Computed values

crystal, symmetry, case, method, density of states within about 0.4 eV of the Fermi level [states/eV per atom]
In3Sr2, C2/m, "Hg_In (9-fold site), 1 of 18 replaced", PBEsol, 0.759
Ga2Hf8C3N3, P-3m1, "neutral H_i, cell size N_atoms = 48", r2SCAN+D3(BJ)-ATM, 0.220